Computed values

## polar Pca2₁ phase of Hf0.5Zr0.5O2 with 12.5 cat.% Ti, film orientation (111), biaxial strain -2%, one Hf14Zr14Ti4O64 SQS, switching path: uniform, via tetragonal
LDA results
remark: not checked against measurements; the tetragonal structure is distorted
ferroelectric switching barrier: 50.5 meV per formula unit
energy of the polarization-reversed state with respect to the starting state, for a fixed dopant arrangement: -1.0 meV per formula unit
spontaneous polarisation along c, taken as half the switched charge: 62.6 μC/cm²

## magnesium- and hafnium-codoped wurtzite AlN, with 16.7% and 16.7% of cation sites occupied, respectively, (0001)-oriented film at +2% biaxial strain, single Al32Mg8Hf8N48 special quasirandom structure, lowest unconstrained polarization-switching path found for 48 formula units
PBEsol results
remark: not checked against measurements
ferroelectric switching barrier: 50.4 meV per formula unit